When Ba2SrBi2 (P-3m1) is calculated with revTPSS (remark: doubtful: it includes the strain energy of another functional's geometry), the formation enthalpy is -0.9 eV/atom.

When Cs₅AuBr₄ (I4/mmm) is calculated with PBEsol, the formation enthalpy is -1.5 eV/atom.

We ran PBEsol on Rb₂Na₄Ag₂S₃O (Pm) (remark: doubtful: it relaxed to a cell whose proportions differ from the given one's by over 8%) and found that its formation enthalpy is -0.9 eV/atom.

We ran r²SCAN on K2NbRuO6 (Fm-3m) (remark: doubtful: a missing or small moment may come from starting with too little spin, or none) and found that its formation enthalpy is -2.0 eV/atom.

We ran HSE06 on AgAlSe₂O₈ (C2/m) and found that its formation enthalpy is -1.1 eV/atom.

We ran r²SCAN on AlLaNi₂As₂ (P3̄m1) and found that its formation enthalpy is -0.8 eV/atom.

When LiSi₂P₃ (Imm2) is calculated with r2SCAN+SOC, the formation enthalpy is -0.4 eV/atom.

We ran PET-OMat-S (machine-learned potential) on FeGa₂Si (P6₃/mmc) and found that its formation enthalpy is -0.1 eV/atom.